First-principles data

r2SCAN gives TiPt$_5$ in No. 65 (in the TiRu$_5$ lattice) a theoretical energy band gap of 0.00 eV.
MS1 predicts that Fr$_2$KYI$_6$ in No. 225 has a theoretical energy band gap of 3.86 eV.